Relaxed structures from a DFT study of the reaction O-H* + (O)2Ti(OiPr)2* → (O)3Ti(OiPr)* + iPrOH (later ligand exchange; following O-H* + Ti(OiPr)4 → O-Ti(OiPr)3* + iPrOH and then O-H* + O-Ti(OiPr)3* → (O)2Ti(OiPr)2* + iPrOH; the grafted Ti is bonded to two O and one OH of the surface) on hydroxylated α-Al2O3(0001), with 15.3 bridging OH per nm²

They can include metastable forms, forms that only their symmetry keeps from distorting, and reference structures, such as a clean host or a free molecule. Many lattices were held, and may come from another functional. Learned potentials proposed many of the starting structures, and made any amorphous part.

A slab (49 Al, 3 C, 25 H, 85 O and 1 Ti atoms), relaxed in r2SCAN+rVV10 with the first 35 atoms held:
163
Lattice="12.5758 0 0 -6.2879 10.891 0 0 0 25" pbc="T T F"
Al 0.001 0 6
Al 8.085 1.556 6
Al 3.594 3.112 6
Al -0.897 4.668 6
Al 7.187 6.224 6
Al 2.696 7.78 6
Al -1.796 9.335 6
O 11.002 0.59 6.137
O 1.299 1.069 6.137
O 3.871 1.453 6.137
O 6.511 2.146 6.137
O 9.383 2.625 6.137
O -0.621 3.009 6.137
O 2.019 3.702 6.137
O 4.892 4.181 6.137
O 7.464 4.565 6.137
O -2.472 5.258 6.137
O 0.401 5.737 6.137
O 2.972 6.121 6.137
O 5.612 6.814 6.137
O -4.091 7.293 6.137
O -1.519 7.677 6.137
O 1.121 8.369 6.137
O 3.994 8.848 6.137
O 6.565 9.233 6.137
O -3.37 9.925 6.137
O -0.498 10.404 6.137
O 2.074 10.788 6.137
Al 5.39 1.038 7.002
Al 0.899 2.594 7.002
Al 8.984 4.149 7.002
Al 4.492 5.705 7.002
Al 0.001 7.261 7.002
Al -4.49 8.817 7.002
Al 3.594 10.373 7.002
Al 2.696 0.52 7.278
Al 10.78 2.074 7.279
Al 6.289 3.631 7.278
Al 1.799 5.187 7.278
Al -2.694 6.742 7.278
Al 5.39 8.298 7.279
Al 0.899 9.855 7.277
O 4.277 0.067 8.277
O 6.788 0.559 8.277
O 9.599 0.932 8.277
O -0.215 1.623 8.279
O 2.297 2.115 8.275
O 5.107 2.488 8.276
O 7.87 3.178 8.28
O 10.381 3.672 8.279
O 0.615 4.044 8.277
O 3.377 4.735 8.279
O 5.89 5.227 8.275
O 8.702 5.599 8.279
O -1.114 6.289 8.279
O 1.397 6.782 8.276
O 4.208 7.154 8.278
O 6.971 7.846 8.279
O -3.094 8.338 8.275
O -0.286 8.71 8.275
O 2.481 9.402 8.276
O 4.992 9.894 8.276
O -4.774 10.267 8.276
Al 0.003 0 9.149
Al 3.595 3.112 9.149
Al -0.894 4.666 9.149
Al 2.694 7.78 9.147
Al -1.798 9.335 9.145
Al 8.087 1.555 9.153
Al 7.188 6.222 9.151
Al 5.389 1.041 9.607
Al 0.899 2.595 9.608
Al 8.98 4.149 9.609
Al 4.49 5.705 9.608
Al -0.004 7.261 9.599
Al -4.492 8.818 9.607
Al 3.593 10.372 9.606
O 1.304 8.266 10.45
O 8.363 0.123 10.456
O 11.188 0.476 10.463
O 1.112 0.965 10.461
O 3.871 1.68 10.458
O 6.697 2.033 10.465
O 9.197 2.52 10.466
O -0.623 3.232 10.463
O 2.205 3.591 10.46
O 4.709 4.076 10.458
O 7.464 4.789 10.462
O -2.284 5.146 10.472
O 0.21 5.628 10.463
O 2.965 6.345 10.462
O 5.799 6.7 10.464
O 8.298 7.185 10.462
O -1.531 7.893 10.457
O 3.811 8.738 10.457
O 6.567 9.457 10.461
O -3.183 9.818 10.456
O -0.685 10.295 10.457
Al 2.698 0.521 11.38
Al 10.779 2.066 11.385
Al 6.291 3.629 11.387
Al 1.802 5.189 11.396
Al -2.701 6.738 11.383
Al 5.395 8.296 11.387
Al 0.904 9.86 11.375
Al 12.555 0.017 11.716
Al 8.061 1.57 11.727
Al 3.575 3.139 11.714
Al -0.923 4.674 11.716
Al 7.162 6.243 11.721
Al 2.695 7.787 11.711
Al -1.808 9.369 11.709
O 6.922 0.433 12.579
O 9.605 1.093 12.563
O -0.421 1.538 12.623
O 2.448 2.002 12.603
H 0.338 2.147 12.638
O 5.112 2.66 12.566
O 7.662 3.092 12.627
O -2.04 3.547 12.612
H 8.421 3.701 12.646
O 0.623 4.232 12.568
O 3.154 4.65 12.611
O 6.048 5.109 12.61
O 8.709 5.773 12.562
O -1.304 6.209 12.632
O 1.55 6.692 12.615
O 4.227 7.315 12.551
O 6.77 7.77 12.621
O -2.945 8.233 12.575
H 7.516 8.396 12.621
O -0.276 8.903 12.595
O 2.275 9.312 12.602
O 5.14 9.777 12.6
H 3.026 9.932 12.643
O -4.767 10.439 12.567
O -2.22 10.878 12.616
H 4.829 0.595 12.651
H 3.875 5.298 12.683
Ti -0.006 7.28 13.305
H 7.205 0.1 13.435
H 2.855 1.718 13.426
H -1.635 3.255 13.434
H 6.45 4.819 13.434
H 5.52 9.488 13.434
H 9.765 1.34 13.474
H 5.269 2.935 13.47
H 0.917 4.394 13.466
H 8.895 5.981 13.478
H 4.352 7.517 13.478
H -2.782 8.087 13.509
H -4.618 10.734 13.466
O -0.122 7.328 15.129
H 1.95 9.035 15.097
H -0.48 9.978 15.059
C -0.631 9.498 16.032
H 2.305 7.65 16.147
C 0.232 8.251 16.145
C 1.717 8.568 16.062
H -1.69 9.238 16.113
H -0.39 10.214 16.824
H 2.017 9.248 16.866
H 0.023 7.758 17.106

A slab (49 Al, 3 C, 25 H, 85 O and 1 Ti atoms), relaxed in r2SCAN+rVV10 with the first 35 atoms held:
163
Lattice="12.5758 0 0 -6.2879 10.891 0 0 0 25" pbc="T T F"
Al 0.001 0 6
Al 8.085 1.556 6
Al 3.594 3.112 6
Al -0.897 4.668 6
Al 7.187 6.224 6
Al 2.696 7.78 6
Al -1.796 9.335 6
O 11.002 0.59 6.137
O 1.299 1.069 6.137
O 3.871 1.453 6.137
O 6.511 2.146 6.137
O 9.383 2.625 6.137
O -0.621 3.009 6.137
O 2.019 3.702 6.137
O 4.892 4.181 6.137
O 7.464 4.565 6.137
O -2.472 5.258 6.137
O 0.401 5.737 6.137
O 2.972 6.121 6.137
O 5.612 6.814 6.137
O -4.091 7.293 6.137
O -1.519 7.677 6.137
O 1.121 8.369 6.137
O 3.994 8.848 6.137
O 6.565 9.233 6.137
O -3.37 9.925 6.137
O -0.498 10.404 6.137
O 2.074 10.788 6.137
Al 5.39 1.038 7.002
Al 0.899 2.594 7.002
Al 8.984 4.149 7.002
Al 4.492 5.705 7.002
Al 0.001 7.261 7.002
Al -4.49 8.817 7.002
Al 3.594 10.373 7.002
Al 2.696 0.519 7.278
Al 10.78 2.074 7.28
Al 6.289 3.631 7.279
Al 1.798 5.186 7.277
Al -2.694 6.742 7.278
Al 5.391 8.298 7.279
Al 0.898 9.855 7.278
O 4.277 0.068 8.277
O 6.788 0.559 8.278
O 9.599 0.932 8.278
O -0.216 1.623 8.279
O 2.297 2.115 8.275
O 5.108 2.488 8.276
O 7.871 3.178 8.28
O 10.381 3.672 8.28
O 0.616 4.043 8.276
O 3.378 4.735 8.278
O 5.891 5.227 8.276
O 8.703 5.599 8.28
O -1.114 6.289 8.278
O 1.397 6.782 8.275
O 4.208 7.154 8.278
O 6.971 7.846 8.28
O -3.094 8.338 8.275
O -0.286 8.71 8.275
O 2.48 9.403 8.277
O 4.991 9.894 8.276
O -4.774 10.267 8.276
Al 3.596 3.11 9.148
Al -0.894 4.666 9.149
Al 2.694 7.78 9.145
Al -1.798 9.335 9.147
Al -6.286 10.89 9.148
Al 8.087 1.556 9.155
Al 7.189 6.221 9.151
Al 5.39 1.04 9.608
Al 0.898 2.594 9.607
Al 8.982 4.149 9.61
Al 4.492 5.705 9.607
Al -0.005 7.262 9.599
Al -4.492 8.818 9.607
Al 3.591 10.373 9.608
O 8.361 0.123 10.46
O 11.188 0.476 10.463
O 1.111 0.965 10.461
O 3.871 1.681 10.457
O 6.697 2.034 10.466
O 9.197 2.52 10.468
O -0.624 3.232 10.462
O 2.207 3.59 10.456
O 4.709 4.077 10.459
O 7.465 4.789 10.463
O -2.283 5.148 10.475
O 0.211 5.627 10.457
O 2.966 6.345 10.459
O 5.8 6.7 10.464
O 8.299 7.185 10.462
O -1.529 7.895 10.459
O 1.301 8.266 10.452
O 3.811 8.738 10.457
O 6.566 9.457 10.46
O -3.185 9.818 10.456
O -0.686 10.294 10.458
Al 2.696 0.522 11.378
Al 10.779 2.068 11.386
Al 6.292 3.629 11.387
Al 1.803 5.185 11.381
Al -2.697 6.741 11.384
Al 5.395 8.295 11.387
Al 0.899 9.859 11.386
Al 12.553 0.016 11.716
Al 8.061 1.567 11.731
Al 3.576 3.139 11.713
Al -0.921 4.677 11.716
Al 7.166 6.243 11.72
Al 2.696 7.789 11.706
Al -1.809 9.371 11.714
O 6.918 0.435 12.577
H 4.826 0.595 12.65
O 9.607 1.095 12.563
O -0.421 1.539 12.623
O 2.446 2.006 12.603
H 0.34 2.146 12.634
O 5.111 2.664 12.568
O 7.663 3.093 12.628
O -2.037 3.551 12.616
H 8.423 3.7 12.646
O 0.629 4.223 12.554
O 3.152 4.653 12.61
O 6.051 5.11 12.611
O 8.715 5.774 12.564
O -1.284 6.22 12.628
O 1.543 6.684 12.599
O 4.224 7.311 12.551
O 6.77 7.769 12.621
O -2.95 8.234 12.573
H 7.515 8.396 12.62
O -0.288 8.922 12.617
O 2.268 9.302 12.61
O 5.139 9.774 12.601
O -4.77 10.441 12.567
O -2.227 10.884 12.613
H 3.874 5.302 12.678
H 3.014 9.925 12.662
Ti 0.015 7.29 13.31
H 7.156 0.098 13.444
H 2.861 1.713 13.42
H -1.634 3.251 13.436
H 0.942 4.37 13.448
H 6.453 4.818 13.434
H 5.523 9.485 13.433
H 9.767 1.33 13.477
H 5.266 2.939 13.472
H 8.894 5.987 13.48
H 4.346 7.526 13.476
H -2.792 8.095 13.508
H -4.62 10.738 13.465
H 2.071 5.538 15.117
O -0.025 7.251 15.137
H -0.339 4.559 15.236
C 1.85 6.051 16.061
H 2.44 6.971 16.083
C -0.5 5.128 16.16
H -1.558 5.399 16.207
C 0.368 6.378 16.174
H 2.171 5.411 16.889
H -0.268 4.476 17.008
H 0.196 6.91 17.123

A slab (49 Al, 3 C, 25 H, 85 O and 1 Ti atoms), relaxed in r2SCAN+rVV10 with the first 35 atoms held:
163
Lattice="12.5758 0 0 -6.2879 10.891 0 0 0 25" pbc="T T F"
Al 0.001 0 6
Al 8.085 1.556 6
Al 3.594 3.112 6
Al -0.897 4.668 6
Al 7.187 6.224 6
Al 2.696 7.78 6
Al -1.796 9.335 6
O 11.002 0.59 6.137
O 1.299 1.069 6.137
O 3.871 1.453 6.137
O 6.511 2.146 6.137
O 9.383 2.625 6.137
O -0.621 3.009 6.137
O 2.019 3.702 6.137
O 4.892 4.181 6.137
O 7.464 4.565 6.137
O -2.472 5.258 6.137
O 0.401 5.737 6.137
O 2.972 6.121 6.137
O 5.612 6.814 6.137
O -4.091 7.293 6.137
O -1.519 7.677 6.137
O 1.121 8.369 6.137
O 3.994 8.848 6.137
O 6.565 9.233 6.137
O -3.37 9.925 6.137
O -0.498 10.404 6.137
O 2.074 10.788 6.137
Al 5.39 1.038 7.002
Al 0.899 2.594 7.002
Al 8.984 4.149 7.002
Al 4.492 5.705 7.002
Al 0.001 7.261 7.002
Al -4.49 8.817 7.002
Al 3.594 10.373 7.002
Al 2.696 0.52 7.278
Al 10.78 2.075 7.28
Al 6.289 3.631 7.279
Al 1.798 5.186 7.278
Al -2.694 6.742 7.278
Al 5.391 8.298 7.279
Al 0.898 9.855 7.278
O 4.277 0.067 8.277
O 6.788 0.559 8.278
O 9.599 0.933 8.278
O -0.215 1.624 8.28
O 2.297 2.115 8.275
O 5.108 2.488 8.276
O 7.87 3.178 8.28
O 10.381 3.672 8.28
O 0.615 4.044 8.278
O 3.378 4.735 8.279
O 5.89 5.227 8.275
O 8.702 5.599 8.28
O -1.114 6.288 8.279
O 1.397 6.781 8.275
O 4.208 7.154 8.277
O 6.971 7.846 8.279
O -3.094 8.337 8.275
O -0.286 8.71 8.275
O 2.48 9.403 8.276
O 4.992 9.895 8.276
O -4.774 10.267 8.276
Al 0.003 0 9.148
Al 3.595 3.111 9.149
Al 2.694 7.781 9.144
Al -1.798 9.335 9.146
Al 8.086 1.555 9.155
Al -0.895 4.666 9.151
Al 7.188 6.221 9.151
Al 5.389 1.04 9.607
Al 0.898 2.595 9.608
Al 8.981 4.148 9.61
Al 4.49 5.705 9.608
Al -0.004 7.262 9.599
Al -4.491 8.817 9.606
Al 3.592 10.374 9.606
O 1.305 8.267 10.449
O 8.362 0.123 10.459
O 11.188 0.477 10.463
O 1.112 0.965 10.461
O 3.871 1.681 10.458
O 6.697 2.033 10.465
O 9.197 2.519 10.468
O -0.623 3.233 10.465
O 2.205 3.591 10.46
O 4.708 4.076 10.459
O 7.464 4.788 10.462
O -2.284 5.147 10.474
O 0.21 5.629 10.464
O 2.966 6.345 10.461
O 5.8 6.7 10.462
O 8.297 7.184 10.462
O -1.529 7.892 10.459
O 3.813 8.739 10.455
O 6.568 9.457 10.46
O -3.183 9.818 10.456
O -0.685 10.293 10.456
Al 2.699 0.521 11.38
Al 10.778 2.067 11.387
Al 6.291 3.628 11.387
Al 1.802 5.187 11.391
Al -2.701 6.739 11.385
Al 5.398 8.297 11.383
Al 0.902 9.858 11.381
Al 12.555 0.018 11.715
Al 8.06 1.567 11.73
Al 3.574 3.14 11.714
Al -0.924 4.676 11.719
Al 7.163 6.243 11.72
Al 2.7 7.79 11.705
Al -1.806 9.368 11.711
O 4.229 7.313 12.548
O 6.915 0.433 12.575
H 4.829 0.594 12.647
O 9.605 1.092 12.563
O -0.421 1.539 12.623
O 2.447 2.003 12.603
H 0.338 2.148 12.639
O 5.11 2.663 12.567
O 7.661 3.092 12.629
O -2.041 3.547 12.614
H 8.421 3.699 12.646
O 0.624 4.234 12.569
O 3.153 4.653 12.611
O 6.048 5.109 12.611
O 8.71 5.774 12.562
O -1.304 6.209 12.642
O 1.549 6.696 12.603
O 6.769 7.77 12.619
O -2.948 8.234 12.572
H 7.516 8.396 12.619
O -0.276 8.906 12.601
O 2.278 9.309 12.604
O 5.141 9.776 12.6
H 3.025 9.933 12.645
O -4.768 10.44 12.568
O -2.222 10.88 12.615
H 3.875 5.3 12.681
Ti 0.004 7.277 13.306
H 7.146 0.107 13.448
H 2.857 1.718 13.425
H -1.641 3.256 13.438
H 6.449 4.821 13.435
H 5.523 9.486 13.433
H 9.766 1.328 13.477
H 5.268 2.938 13.471
H 0.915 4.399 13.467
H 8.897 5.973 13.48
H 4.37 7.523 13.472
H -2.801 8.095 13.509
H -4.62 10.739 13.466
H 1.561 9.49 14.989
O -0.02 7.285 15.134
H 2.64 7.218 15.255
H 0.01 9.835 15.791
C 0.979 9.342 15.906
C 0.789 7.851 16.15
C 2.119 7.116 16.213
H 1.962 6.051 16.401
H 1.513 9.808 16.74
H 2.754 7.521 17.007
H 0.252 7.708 17.1

A slab (49 Al, 3 C, 25 H, 85 O and 1 Ti atoms), relaxed in r2SCAN+rVV10 with the first 35 atoms held:
163
Lattice="12.5758 0 0 -6.2879 10.891 0 0 0 25" pbc="T T F"
Al 0.001 0 6
Al 8.085 1.556 6
Al 3.594 3.112 6
Al -0.897 4.668 6
Al 7.187 6.224 6
Al 2.696 7.78 6
Al -1.796 9.335 6
O 11.002 0.59 6.137
O 1.299 1.069 6.137
O 3.871 1.453 6.137
O 6.511 2.146 6.137
O 9.383 2.625 6.137
O -0.621 3.009 6.137
O 2.019 3.702 6.137
O 4.892 4.181 6.137
O 7.464 4.565 6.137
O -2.472 5.258 6.137
O 0.401 5.737 6.137
O 2.972 6.121 6.137
O 5.612 6.814 6.137
O -4.091 7.293 6.137
O -1.519 7.677 6.137
O 1.121 8.369 6.137
O 3.994 8.848 6.137
O 6.565 9.233 6.137
O -3.37 9.925 6.137
O -0.498 10.404 6.137
O 2.074 10.788 6.137
Al 5.39 1.038 7.002
Al 0.899 2.594 7.002
Al 8.984 4.149 7.002
Al 4.492 5.705 7.002
Al 0.001 7.261 7.002
Al -4.49 8.817 7.002
Al 3.594 10.373 7.002
Al 2.696 0.519 7.278
Al 10.78 2.074 7.28
Al 6.289 3.631 7.279
Al 1.798 5.187 7.278
Al -2.695 6.743 7.278
Al 5.39 8.298 7.279
Al 0.899 9.855 7.278
O 4.277 0.067 8.277
O 6.788 0.559 8.278
O 9.599 0.932 8.279
O -0.215 1.623 8.279
O 2.297 2.115 8.275
O 5.108 2.488 8.276
O 7.871 3.178 8.281
O 10.382 3.672 8.28
O 0.616 4.043 8.276
O 3.378 4.735 8.278
O 5.891 5.227 8.276
O 8.703 5.599 8.28
O -1.115 6.288 8.278
O 1.397 6.782 8.276
O 4.208 7.154 8.278
O 6.971 7.846 8.279
O -3.095 8.338 8.274
O -0.286 8.71 8.275
O 2.48 9.403 8.277
O 4.991 9.894 8.276
O -4.774 10.267 8.276
Al 0.002 -0.001 9.149
Al 3.596 3.11 9.148
Al -0.893 4.666 9.147
Al 7.188 6.222 9.15
Al 2.694 7.78 9.147
Al -1.798 9.335 9.147
Al 8.087 1.555 9.156
Al 5.39 1.039 9.608
Al 0.899 2.594 9.607
Al 8.981 4.148 9.61
Al 4.491 5.705 9.608
Al -0.004 7.262 9.599
Al -4.493 8.819 9.606
Al 3.591 10.372 9.608
O 8.363 0.123 10.461
O 11.187 0.476 10.463
O 1.111 0.964 10.461
O 3.871 1.68 10.457
O 6.698 2.033 10.466
O 9.198 2.521 10.469
O -0.623 3.231 10.462
O 2.207 3.59 10.457
O 4.71 4.075 10.458
O 7.466 4.789 10.463
O -2.285 5.147 10.477
O 0.212 5.626 10.457
O 2.966 6.345 10.46
O 5.8 6.7 10.462
O 8.298 7.186 10.46
O -1.531 7.894 10.456
O 1.302 8.264 10.454
O 3.81 8.738 10.458
O 6.565 9.456 10.461
O -3.184 9.817 10.456
O -0.685 10.293 10.458
Al 2.698 0.521 11.379
Al 10.778 2.067 11.385
Al 6.292 3.628 11.388
Al 1.805 5.186 11.388
Al -2.7 6.742 11.379
Al 5.394 8.295 11.387
Al 0.901 9.857 11.386
Al 12.554 0.016 11.716
Al 8.061 1.567 11.732
Al 3.576 3.137 11.713
Al -0.916 4.672 11.711
Al 7.164 6.242 11.717
Al 2.693 7.786 11.711
Al -1.807 9.369 11.712
O 4.227 7.312 12.549
O 6.919 0.433 12.578
O 9.608 1.099 12.566
O -0.419 1.54 12.622
O 2.446 2.003 12.601
H 0.343 2.146 12.634
O 5.112 2.661 12.566
O 7.662 3.092 12.63
O -2.031 3.553 12.621
O 0.629 4.225 12.56
O 3.155 4.649 12.609
O 6.051 5.109 12.61
O 8.712 5.78 12.571
O -1.278 6.223 12.614
O 1.55 6.681 12.612
O 6.771 7.768 12.62
O -2.946 8.231 12.576
H 7.515 8.396 12.62
O -0.286 8.913 12.611
O 2.268 9.302 12.611
O 5.139 9.776 12.6
O -4.769 10.438 12.567
O -2.226 10.881 12.614
H 4.826 0.593 12.651
H 8.421 3.701 12.656
H 3.875 5.298 12.682
H 3.017 9.922 12.662
Ti 0.005 7.282 13.312
H 7.164 0.096 13.444
H 2.852 1.718 13.424
H -1.611 3.24 13.427
H 6.454 4.818 13.433
H 5.517 9.485 13.435
H 9.767 1.342 13.479
H 5.268 2.937 13.47
H 0.941 4.399 13.45
H 8.846 6.057 13.479
H 4.349 7.514 13.476
H -2.77 8.091 13.509
H -4.618 10.735 13.466
H -2.316 5.631 15.04
O -0.142 7.223 15.135
H -0.144 4.49 15.325
H -2.673 7.154 15.903
C -2.153 6.193 15.967
C 0.087 5.084 16.218
C -0.658 6.411 16.163
H 1.166 5.248 16.262
H -2.583 5.625 16.797
H -0.216 4.5 17.092
H -0.495 6.948 17.11
